PBEsol run on monoclinic MoAs2 (C2/m, No. 12) finished: D(E) averaged from about 0.4 eV below to about 0.4 eV above EF = 0.386 states/eV per atom
HSE06 run on CrIr5 (Cmmm), (010) surface, 5.7 Å film finished: net magnetic moment μ = 0.21 μB per atom
BEEF-vdW run on tetragonal In5NAs4 (I-4, No. 82), neutral In vacancy (next to 1 N), 30-atom cell, from the pure elements (remark: doubtful: it includes the strain energy of another functional's geometry) finished: formation energy = 2.83 eV
HSE06 run on tetragonal Nb2In5(100) slab (P4/mbm, No. 127), 15.0 Å film finished: work function = 4.03 eV